Calculations on interstitial O near the a-SiO2/a-InGaZnO4 interface (depth 6.2 Å in a-InGaZnO4 from interface 2, coordination: 1 In + 1 O + 1 Zn (q = +2), 2 Ga + 1 In + 1 Zn (q = -2)) with r²SCAN (remark: one site in one model; a metastable level in HSE06; the glass itself may hold the carrier; not converged with the cell's size; an unsure charge correction; the same calculation in HSE06 missed its lab check) yield a transition level above valence band of amorphous InGaZnO4 (+2/+1) of 0.42 eV.
Calculations on O-site N with added F close to the a-Al2O3/a-InGaZnO4 interface (depth in a-InGaZnO4 = 2.5 Å, relative to interface 1) with HISS (remark: one site in one model; the glass itself may hold the carrier; includes a wider rearrangement of the stack; an unsure charge correction; the same calculation in HSE06 missed its lab check) yield a transition level above valence band of amorphous InGaZnO4 (+1/-2) of 2.62 eV.